First-principles data

formula & system & theory & remark & result \\
\hline
α-quartz SiO₂ & N-on-O substitution adjacent to an interstitial Li atom (N_O–Liᵢ), charge 0, atom: Li with 1 N at 1.93 Å, 3 O at 2.00 to 2.02 Å and 2 Si at 2.52 to 2.60 Å, part of the defect & PBEsol ΔSCF on r²SCAN geometries & such values missed their lab check, which had only other elements & core-level Li 1s binding-energy shift (relative to interstitial Li at charge +1) -1.93 eV \\
ZnO & Li-on-Zn substitution adjacent to an interstitial H atom (Li_Zn–Hᵢ), charge 0, atom: Li with 4 O at 1.87 to 2.28 Å and 3 Zn at 2.61 Å, part of the defect & r²SCAN ΔSCF & such values missed their lab check, which had only other elements & core-level Li 1s binding-energy shift (relative to Li on Zn's site at charge -1) 0.82 eV; initial-state part of the Li 1s shift (relative to Li on Zn's site at charge -1) 1.00 eV; final-state (screening) part of the Li 1s shift (relative to Li on Zn's site at charge -1) -0.18 eV \\